1. rock-salt SnTe (Fm-3m): PET-OMAD-S (machine-learned potential) aggregate compressional wave velocity V_P 3.313 km s⁻¹, S-wave velocity of the polycrystalline material 1.813 km s⁻¹, θ_D from elastic constants 191.7 K [measured: longitudinal speed of sound 3005 m/s, transverse speed of sound 1838 m/s, Debye temperature 130 K (calorimetric, specific heat)]
2. copper(I) selenide (Pn-3m, cubic): DFT-PBE (remark: doubtful) aggregate compressional wave velocity V_P 3.296 km s⁻¹, S-wave velocity of the polycrystalline material 0.568 km s⁻¹, θ_D from elastic constants 67.15 K [measured: Cu2Se (α, Fm-3m): Debye temperature 235 K]
3. Ba2Si (Fm-3m): SevenNet-l3i5 (machine-learned potential) aggregate compressional wave velocity V_P 3.053 km s⁻¹, S-wave velocity of the polycrystalline material 1.499 km s⁻¹, θ_D from elastic constants 142.1 K
4. CaLaBi2O6 (Fm-3m, cubic): MACE-MPA-0 (machine-learned potential) aggregate compressional wave velocity V_P 4.659 km s⁻¹, S-wave velocity of the polycrystalline material 2.239 km s⁻¹, θ_D from elastic constants 292.0 K
5. Ta4C3N (Pm-3m, cubic): DFT-PBE aggregate compressional wave velocity V_P 6.458 km s⁻¹, S-wave velocity of the polycrystalline material 3.776 km s⁻¹, θ_D from elastic constants 558.5 K
6. TiNi5 (F-43m, cubic): EAM (force field) aggregate compressional wave velocity V_P 5.268 km s⁻¹, S-wave velocity of the polycrystalline material 2.805 km s⁻¹, θ_D from elastic constants 405.4 K
7. WZn3 (Pm-3m, cubic): SevenNet-0 (machine-learned potential) aggregate compressional wave velocity V_P 4.165 km s⁻¹, S-wave velocity of the polycrystalline material 1.812 km s⁻¹, θ_D from elastic constants 250.0 K
8. Al4SbAs3 (P-43m, cubic), at the lattice parameters of Ga4SbAs3: PET-MAD-S 1.6+D3(BJ) (machine-learned potential) aggregate compressional wave velocity V_P 5.409 km s⁻¹, S-wave velocity of the polycrystalline material 3.059 km s⁻¹, θ_D from elastic constants 351.7 K